Simulation summary

r2SCAN+rVV10 predicts that a slab model of the monoclinic Hf0.5Zr0.5O2 (-111) surface (P21/c, free-standing, 6 cation layers) (Hf and Zr in alternate planes, with 2 H2O taken up on each face, doped with 2 N for O and 1 O vacancy per 44 Å² cell, dopants in the second cation layer at the face with the higher vacuum level before doping) (remark: not checked against measurements) has a reaction energy for N doping by NH3 with H2O given off of 3.258 eV per N.